1. substitutional H on an O site in amorphous gallium zinc oxide (Ga/Zn = 2/1), average of 12 sites, each surrounded by 2 Ga + 1 Zn: HSE (remark: a learned potential made the glass; not checked against measurements) lowest single-hop barrier (charge +1, from H on metal to a hydroxyl) 1.38 eV
2. H$_{2}$ as a molecular interstitial in an amorphous In$_{2}$O$_{3}$ matrix, averaged over void-adjacent sites: HSE (remark: a learned potential made the glass; not checked against measurements) lowest single-hop barrier (charge 0, H2 moves to another place) 0.79 eV, lowest single-hop barrier (charge 0, from H2 to one H on metal and a hydroxyl) 0.38 eV
3. H$_{2}$ interstitial in amorphous In-Ga oxide with a cation ratio of In:Ga = 1:5, averaged over void-adjacent sites: HSE (remark: a learned potential made the glass; not checked against measurements) lowest single-hop barrier (charge 0, H2 moves to another place) 0.96 eV, lowest single-hop barrier (charge 0, from H2 to one H on metal and a hydroxyl) 0.84 eV
4. one H atom captured in an O vacancy in a-InGaZnO_x (In:Ga:Zn = 4:1:1), average over sites: HSE (remark: a learned potential made the glass; not checked against measurements; in r2SCAN it would probably ionise first at some sites) lowest single-hop barrier (charge +1, from H on metal to a hydroxyl) 1.21 eV, lowest single-hop barrier (charge +1, H moves among the metals) 1.59 eV
5. interstitial H in amorphous Ga-Zn oxide (Ga:Zn = 5:1), mean over 6 sites with 2 Ga around the site: HSE (remark: a learned potential made the glass; not checked against measurements) lowest single-hop barrier (charge -1, from H on metal to a hydroxyl) 1.20 eV
6. an O vacancy in amorphous In-Ga-Zn oxide (In:Ga:Zn = 1:3:6), mean over sites: HSE (remark: a learned potential made the glass; not checked against measurements) lowest single-hop barrier (charge +2, the vacancy moves) 0.73 eV
7. H$_{2}$ interstitial in amorphous In-Zn oxide with a cation ratio of In:Zn = 1:3, averaged over void-adjacent sites: DD-PBE0 (remark: a learned potential made the glass; not checked against measurements) lowest single-hop barrier (charge 0, from H2 to one H on metal and a hydroxyl) 0.38 eV, lowest single-hop barrier (charge 0, H2 moves to another place) 0.88 eV
8. a-In-Ga-Zn-O (In:Ga:Zn = 2:1:1) containing an H_i defect, mean for 3 sites with 1 indium and 2 zinc next to the hydroxyl oxygen: HSE (remark: a learned potential made the glass; not checked against measurements) lowest single-hop barrier (charge +1, the proton moves to another O) 1.01 eV